DFT-r2SCAN run on PbCd2Se3 (space group Imm2) finished: mean electron mass = 0.40 electron masses
PBEsol+D3 run on MgZn2SSe2 (space group I-4m2) finished: mean electron mass = 0.14 electron masses